DFT results

formula & space group & case & functional & remark & highest optical phonon frequency at Γ [cm⁻¹] \\
\hline
PNO & P3$_{2}$ & - & DFT (PBEsol) & without LO-TO splitting & 1307 \\
VNi$_{2}$Ag & P4/mmm & - & MACE-MPA-0 (machine-learned potential) & without LO-TO splitting & 252 \\
L12 PtNi$_{3}$ & Pm-3m & - & hybrid DFT (HSE06) & without LO-TO splitting & 237 \\
LuNi4Ga & F-43m & - & DFT (PBEsol) & without LO-TO splitting & 361 \\
Hf2Ta3VC6 & P3m1 & - & PET-OMAD-S (machine-learned potential) & without LO-TO splitting & 706 \\
Cs$_{2}$Li$_{2}$ThO$_{4}$ & C2/m & on the lattice of Rb2Li2ThO4 & DFT (PBEsol) & without LO-TO splitting & 572 \\
ZrRu2Sn & Fm-3m & +0.5% biaxial strain in the (001) plane & hybrid DFT (HSE06) & without LO-TO splitting & 225 \\
Sr$_{2}$CAs$_{2}$ClBr & Cm & -1% uniaxial strain along [010] & DFT (PBEsol) & without LO-TO splitting & 1096 \\
TiZn2Si & P4/mmm & - & DFT-LDA & without LO-TO splitting & 351 \\
BaW$_{2}$O$_{6}$ & C2/m & - & DFT (r2SCAN) & without LO-TO splitting & 769 \\
CaAu$_{2}$Se$_{2}$ & P-3m1 & on the lattice of CaAg2Se2 & DFT (r2SCAN) & without LO-TO splitting & 174 \\
Mn$_{2}$CdSi & P4/mmm & - & PET-OMat-S (machine-learned potential) & without LO-TO splitting & 330 \\
CuY$_{2}$ScN & P4/mmm & - & DFT (PBEsol) & without LO-TO splitting & 520 \\
PdNiF$_{6}$ & R-3 & +1.5% shear strain between [0001] and [11-20] & DFT (r2SCAN) & without LO-TO splitting & 576 \\
NaCa$_{2}$AsO & P4/mmm & - & SOGGA & without LO-TO splitting & 456 \\
Ga$_{3}$Al$_{2}$Bi$_{3}$Sb$_{2}$ & C2 & +0.8% biaxial strain in the (001) plane & DFT (PBEsol) & without LO-TO splitting & 288 \\